DFT results

DFT (r2SCAN) run on BaMg2Te3 (Cmcm) finished: magnetic moment = 0.00 μB/atom
DFT (r2SCAN) run on Fe₂IrPt₂ (I4/mmm, No. 139) finished: formation energy = -0.25 eV/atom
r²SCAN+U run on Mn3FeRe3F21 (Cc) finished: calculated least direct gap = 1.49 eV
DFT (r2SCAN) run on Ca7LaCo8N8 (I-4m2) finished: bulk modulus = 106 GPa
DFT (r2SCAN) run on Ba₃HfSe₅ (P4/ncc, No. 130) finished: volume = 32.5 Å³/atom
DFT (r2SCAN) run on Sc2GaB2 (Cmmm) finished: magnetic moment = 0.00 μB/atom
r²SCAN+rVV10 run on MgMnFeS₃ (P4/nmm, No. 129) finished: volume = 18.8 Å³/atom
r²SCAN+rVV10 run on PaSb (R3̄m, No. 166) finished: shear modulus = 40 GPa, Young's modulus = 103 GPa
DFT (r2SCAN) run on (110)-oriented Na₂CoAlO₄ surface (P2/m, No. 10), no spin finished: surface energy = 1.46 J/m2
r²SCAN+rVV10 run on MgSb₂S₄ (C2/m, No. 12) finished: formation energy = -0.70 eV/atom
DFT (r2SCAN) run on (101̄2)-oriented Cd₃NiCr₈S₁₆ surface (P6₃mc, No. 186) finished: surface energy = 0.91 J/m2
r²SCAN+U run on Cu₅NiSc₆O₁₃ (P6̄m2, No. 187) finished: formation energy = -2.61 eV/atom
r²SCAN+U run on NiSc₂O₄ (Pnma, No. 62) (remark: the magnetic order is undecided) finished: largest atomic moment = 1.67 μB, magnetisation = 0.00 T, lead of parallel spins over the best other order = 0.0 meV per magnetic atom
r²SCAN+rVV10 run on Y3SnB (Pm-3m) finished: shear modulus = 57 GPa, Young's modulus = 135 GPa
r²SCAN+rVV10 run on Ca₄HfAs₄ (C2/c, No. 15) finished: density = 5.00 g/cm³, energy above competing phases = 13 meV/atom, cohesive energy = 4.45 eV/atom
DFT (r2SCAN) run on La₅PbGe₂O (I4/mcm, No. 140) finished: formation energy = -1.44 eV/atom
DFT (r2SCAN) run on Zr₈C₄N₃ (C2/m, No. 12) finished: density = 6.73 g/cm³, energy above competing phases = 21 meV/atom, cohesive energy = 7.41 eV/atom, states at Fermi level = 0.24 per eV per atom
DFT (r2SCAN) run on VW₂ (Fmmm, No. 69) finished: density = 15.41 g/cm³, cohesive energy = 6.93 eV/atom, states at Fermi level = 0.536 per eV per atom
DFT (r2SCAN) run on BaBiMnFeO₅ (P4/nmm, No. 129) finished: magnetic moment = 0.00 μB/atom
DFT (r2SCAN) run on Sr2TiVN4 (P4/nmm) finished: shear modulus = 50 GPa, Young's modulus = 132 GPa
DFT (r2SCAN) run on AlNb₂N₃ (R3̄m, No. 166) finished: magnetic moment = 0.00 μB/atom
DFT (r2SCAN) run on V(AsO₃)(O₂) (Cc, No. 9) finished: magnetic moment = 0.00 μB/atom
DFT (r2SCAN) run on Ag₂MgO₂ (R3̄m, No. 166) finished: density = 7.02 g/cm³, energy above competing phases = 190 meV/atom, cohesive energy = 3.71 eV/atom, states at Fermi level = 0.64 per eV per atom
DFT (r2SCAN) run on SrZnTe₂ (I4/mcm, No. 140) finished: volume = 29.4 Å³/atom